Computed values

formula	symmetry	case	method	result
MoRh4Pt4	I4/mmm	(100) surface, 16.3 Å film	r²SCAN+SOC	density of states N(E) averaged over approximately EF ± 0.2 eV 1.155 states/eV per atom
Sc2TiZn3	P4/mmm	-	HSEsol	density of states N(E) averaged over approximately EF ± 0.2 eV 0.580 states/eV per atom
Sn4AuPd2 (1 1 0) surface	C2/m	11.2 Å thick	r²SCAN	density of states N(E) averaged over approximately EF ± 0.2 eV 0.387 states/eV per atom
Co3Mn3Si2	R3m	-	HSE06	density of states N(E) averaged over approximately EF ± 0.2 eV 0.142 states/eV per atom; spin polarisation near the Fermi level 85.13 %; highest spin moment of any atom 3.694 μB
Sn2AuNi2Sb2 (10-11) surface	R-3m	3.7 Å thick	r²SCAN	density of states N(E) averaged over approximately EF ± 0.2 eV 0.486 states/eV per atom
La4RhPd	P4/mcc	(101) surface, 9.5 Å film	r²SCAN+SOC	density of states N(E) averaged over approximately EF ± 0.2 eV 0.991 states/eV per atom
FeCo4Pt	-	(10-10) film, about 10 Å thick, with Pd for the outermost Co	r²SCAN	density of states N(E) averaged over approximately EF ± 0.2 eV 0.646 states/eV per atom; spin polarisation near the Fermi level -57.36 %; highest spin moment of any atom 3.329 μB
In2AgNi2	-	slab model of the (0001) surface, film thickness ~10 Å, plane indexed on the ordered lattice	WC	density of states N(E) averaged over approximately EF ± 0.2 eV 0.598 states/eV per atom